ordered MgSe0.25Te0.75 (space group Pm, monoclinic) by GGA-PBEsol → cell volume per atom 31.4 Å³/atom
Ga3Cs3Sb2AsH3 (space group R3, rhombohedral) by HSE → cell volume per atom 27.2 Å³/atom
Ag4Si (space group Im-3m) by r²SCAN → cell volume per atom 20.0 Å³/atom
PtLa2Ge (space group Amm2, orthorhombic) by GGA-PBEsol → cell volume per atom 25.3 Å³/atom